| compound | case | method | remark | result |
|---|---|---|---|---|
| 4H-silicon carbide | complex of Ti replacing Si and O replacing C, 4H structure, charge state 0, at the carbon site coordinated by 4 Si at 1.88 to 1.90 Å and the silicon site coordinated by 4 C at 1.88 to 1.89 Å | r²SCAN | the ground state's spin is unsure | average partial charge from Bader analysis of 2 silicon atoms 2.3 Å away from the defect center 2.84 e; net atomic charge from Bader analysis for one C atom 2.4 Å from the center of the defect -2.55 e; net atomic charge from Bader analysis for one Si atom 2.4 Å from the center of the defect 1.85 e; average partial charge from Bader analysis of 2 carbon atoms 2.7 Å away from the defect center -2.50 e; average partial charge from Bader analysis of 4 carbon atoms 3.1 Å away from the defect center -2.73 e; net atomic charge from Bader analysis for one C atom 3.3 Å from the center of the defect -2.76 e |
| bare Si(100), with buckled dimers (p(2×2)) | surface Si atom (bonded to 3 Si, and to I of the adsorbate; 0.4 Å below the adsorbate-free surface's top heavy atom; one of 3 alike) beside intact adsorbed TiI4, coverage 0.85 per nm² | r2SCAN on r2SCAN+rVV10 geometries | at best metastable, as a reacted form is lower; less sure, as electrons probably drifted into a level that the hole pulls down | final-state Bader charge of Si, including the core-hole charge -0.97 e |
| clean (010)-oriented NiSi surface (Pnma convention, b shorter than a and c) | surface Si atom (bonded to 4 Ni and Si, and to Cl of the adsorbate; 0.1 Å above the adsorbate-free surface's top heavy atom; one of 2 alike) beside reacted WCl5 (split into Cl4W (on Ni and Si) and Cl (on Si)), θ = 0.89 nm⁻² | r2SCAN on r2SCAN+rVV10 geometries | the thin slab distorts; the surface is metastable, as it has a lower form; other products may be lower | ground-state QTAIM charge of Si 0.88 e; final-state Bader charge of Si, including the core-hole charge 0.10 e; difference between the highest and lowest initial-state Si 2p3/2 shifts of like atoms 0.12 eV |
| (101)-oriented α-cristobalite SiO2 with a single-silanol surface concentration of 4.9 × 10¹⁴ cm⁻² | Si atom (in C4H12NOSi; bonded to H, O and N, and to O of the surface) of the adsorbed product of the step O-SiH2(NHtBu)* + OH → O-SiH(NHtBu)(OH)* + H (earlier: SiH2(NHtBu)2 binds at O-H and loses NHtBu as tBuNH2), θ = 0.61 nm⁻² | r2SCAN on r2SCAN+rVV10 geometries | the product may have lower forms | ground-state QTAIM charge of Si 3.04 e; final-state Bader charge of Si, including the core-hole charge 2.94 e; Bader electrons gained by the adsorbate upon core-hole creation (overestimates the charge transfer) 0.24 |
| clean CoSi2(111) with the surface stacking sequence Si/Co/Si | surface Si atom (bonded to 3 Co and 3 Si, and to F of the adsorbate; level with the adsorbate-free surface's top heavy atom; one of 2 alike) beside intact adsorbed TaF5, θ = 0.91 nm⁻² | r2SCAN on r2SCAN+rVV10 geometries | partly dissociated, with a bond stretched by over 18% | ground-state QTAIM charge of Si 1.11 e; final-state Bader charge of Si, including the core-hole charge 0.26 e |
| bare C54-TiSi2(001) | surface Si atom (bonded to 2 Si and 4 Ti, and to Si of the adsorbate; 0.1 Å above the adsorbate-free surface's top heavy atom; one of 2 alike) beside reacted SiH3Cl (split into SiH3 (on Si and Ti) and Cl (on Ti)), coverage 0.64 per nm² | r2SCAN on r2SCAN+rVV10 geometries | the thin slab distorts; the surface is metastable, as it has a lower form; other products may be lower | ground-state QTAIM charge of Si -0.48 e; final-state Bader charge of Si, including the core-hole charge -1.27 e |
| hydroxylated wurtzite ZnO(10-10), with 3.0 terminal OH, 3.0 bridging OH and 3.0 H2O per nm² | Si atom (in Cl3Si; bonded to 3 Cl, and to O of the surface) of the adsorbed product of the step O-H* + SiCl4 → O-SiCl3* + HCl, coverage 0.75 per nm² | r2SCAN on r2SCAN+rVV10 geometries | the product may have lower forms | ground-state QTAIM charge of Si 2.98 e; final-state Bader charge of Si, including the core-hole charge 2.63 e; Bader electrons gained by the adsorbate upon core-hole creation (overestimates the charge transfer) 0.30 |
| pristine Ru(0001) | Si atom (bonded to 3 O and C) of intact adsorbed (3-aminopropyl)triethoxysilane, θ = 0.63 nm⁻² | r2SCAN on r2SCAN+rVV10 geometries | - | ground-state QTAIM charge of Si 3.08 e; final-state Bader charge of Si, including the core-hole charge 2.87 e; Bader electrons gained by the adsorbate upon core-hole creation (overestimates the charge transfer) 0.50 |
| pristine W(110) | Si atom (bonded to H, and to 3 W of the surface) of intact adsorbed Si2H6, θ = 0.88 nm⁻² | r2SCAN on r2SCAN+rVV10 geometries | partly dissociated, with a bond stretched by over 18%; at best metastable, as a reacted form is lower | ground-state QTAIM charge of Si 1.10 e; final-state Bader charge of Si, including the core-hole charge 0.12 e; Bader electrons gained by the adsorbate upon core-hole creation (overestimates the charge transfer) 1.60 |